Computed values

r²SCAN+rVV10 predicts that HoSrCsCl6 in P312, #149 has a per-atom electron population of the occupied Cs(5p) states of 6.0, a centre of gravity of the occupied Cs 5p states with respect to the top of the valence band of -5.38 eV, a per-atom electron population of the occupied Ho(5d) states of 1.7, a per-atom electron population of the occupied Cl(3p) states of 5.6 and a centre of gravity of the occupied Cl 3p states with respect to the top of the valence band of -0.79 eV. r²SCAN+rVV10 predicts that KNbOCl4 in C2 has a per-atom electron population of the occupied Cl(3p) states of 5.4 and a centre of gravity of the occupied Cl 3p states with respect to the top of the valence band of -1.25 eV. r²SCAN+rVV10 predicts that BaSn2Sb2 in I4/mmm has a per-atom electron population of the occupied Sb(5s) states of 1.7, a Sb 5s-band center vs. E_F (occupied states) of -9.17 eV, a per-atom electron population of the occupied Sb(5p) states of 3.7 and a Sb 5p-band center vs. E_F (occupied states) of -2.55 eV. DFT-r2SCAN gives VTi3N in Pm-3m, #221 a per-atom electron population of the occupied Ti(3d) states of 2.8, a Ti 3d-band center vs. E_F (occupied states) of -1.81 eV, a per-atom electron population of the occupied V(3d) states of 3.8, a V 3d-band center vs. E_F (occupied states) of -1.37 eV, a per-atom electron population of the occupied N(2p) states of 4.2 and a N 2p-band center vs. E_F (occupied states) of -5.31 eV. DFT-r2SCAN gives CuCoZr4As2 in Pm, #6 a per-atom electron population of the occupied Zr(4d) states of 3.2, a Zr 4d-band center vs. E_F (occupied states) of -2.06 eV, a per-atom electron population of the occupied Co(3d) states of 7.8, a Co 3d-band center vs. E_F (occupied states) of -2.12 eV, a per-atom electron population of the occupied Cu(3d) states of 9.6 and a Cu 3d-band center vs. E_F (occupied states) of -3.67 eV. DFT-r2SCAN predicts that Rh4La2GeSi3 in P-4m2, #115 has a per-atom electron population of the occupied La(5d) states of 2.2, a La 5d-band center vs. E_F (occupied states) of -2.85 eV, a per-atom electron population of the occupied La(4f) states of 0.2, a La 4f-band center vs. E_F (occupied states) of -2.03 eV, a per-atom electron population of the occupied Rh(4d) states of 8.4 and a Rh 4d-band center vs. E_F (occupied states) of -3.02 eV. DFT-r2SCAN predicts that Hf2NbBi in P4/mmm has a per-atom electron population of the occupied Hf(5d) states of 3.0, a Hf 5d-band center vs. E_F (occupied states) of -1.89 eV, a per-atom electron population of the occupied Nb(4d) states of 4.4, a Nb 4d-band center vs. E_F (occupied states) of -1.48 eV, a per-atom electron population of the occupied Bi(6s) states of 1.5 and a Bi 6s-band center vs. E_F (occupied states) of -11.98 eV. r²SCAN+U+rVV10 predicts that CoC4O4·6H2O in P2_1/c, #14 has a per-atom electron population of the occupied O(2p) states of 4.9 and a centre of gravity of the occupied O 2p states with respect to the top of the valence band of -4.04 eV. r²SCAN+rVV10 predicts that C8H6BrN3S in P21/c has a per-atom electron population of the occupied S(3p) states of 3.9, a centre of gravity of the occupied S 3p states with respect to the top of the valence band of -3.96 eV, a per-atom electron population of the occupied Br(4p) states of 5.0 and a centre of gravity of the occupied Br 4p states with respect to the top of the valence band of -3.08 eV. DFT-r2SCAN gives Al8Mn4Nd in I4/mmm, #139 a per-atom electron population of the occupied Nd(5d) states of 2.6, a Nd 5d-band center vs. E_F (occupied states) of -2.50 eV, a per-atom electron population of the occupied Mn(3d) states of 5.8, a Mn 3d-band center vs. E_F (occupied states) of -2.44 eV, a per-atom electron population of the occupied Al(3p) states of 2.3 and an Al 3p-band center vs. E_F (occupied states) of -3.56 eV. DFT-r2SCAN gives Pb3La5C in P6_3/mcm, #193 a per-atom electron population of the occupied La(5d) states of 1.9, a per-atom electron population of the occupied La(4f) states of 0.2, a La 4f-band center vs. E_F (occupied states) of -1.06 eV, a per-atom electron population of the occupied Pb(6s) states of 1.5, a Pb 6s-band center vs. E_F (occupied states) of -8.18 eV and a per-atom electron population of the occupied Pb(6p) states of 2.9. r²SCAN+U gives CH3CeO7S in P4_3, #78 a per-atom electron population of the occupied C(2p) states of 1.9, a centre of gravity of the occupied C 2p states with respect to the top of the valence band of -7.90 eV, a per-atom electron population of the occupied S(3p) states of 1.2, a centre of gravity of the occupied S 3p states with respect to the top of the valence band of -8.12 eV, a per-atom electron population of the occupied O(2p) states of 4.8 and a centre of gravity of the occupied O 2p states with respect to the top of the valence band of -4.99 eV. r²SCAN+rVV10 predicts that ZnSb2O3Br2 in P-1, #2 has a per-atom electron population of the occupied Zn(3d) states of 9.9, a centre of gravity of the occupied Zn 3d states with respect to the top of the valence band of -5.11 eV, a per-atom electron population of the occupied Sb(5s) states of 1.6, a centre of gravity of the occupied Sb 5s states with respect to the top of the valence band of -6.39 eV, a per-atom electron population of the occupied Sb(5p) states of 1.6 and a centre of gravity of the occupied Sb 5p states with respect to the top of the valence band of -3.49 eV. DFT-r2SCAN predicts that CaBa3P2N6 in P-3m1, #164 has a per-atom electron population of the occupied Ba(5p) states of 5.9, a centre of gravity of the occupied Ba 5p states with respect to the top of the valence band of -12.67 eV, a per-atom electron population of the occupied P(3p) states of 1.6, a centre of gravity of the occupied P 3p states with respect to the top of the valence band of -4.75 eV, a per-atom electron population of the occupied N(2p) states of 4.5 and a centre of gravity of the occupied N 2p states with respect to the top of the valence band of -2.65 eV. r²SCAN+rVV10 predicts that C6H8F12N4Ta2 in P2_1/c, #14 has a per-atom electron population of the occupied H(1s) states of 0.6, a centre of gravity of the occupied H 1s states with respect to the top of the valence band of -7.82 eV, a per-atom electron population of the occupied F(2p) states of 5.5 and a centre of gravity of the occupied F 2p states with respect to the top of the valence band of -4.22 eV. DFT-r2SCAN gives AlCuSr in C2/m, #12 a per-atom electron population of the occupied Cu(3d) states of 9.8, a Cu 3d-band center vs. E_F (occupied states) of -3.37 eV, a per-atom electron population of the occupied Al(3p) states of 2.9 and an Al 3p-band center vs. E_F (occupied states) of -1.81 eV.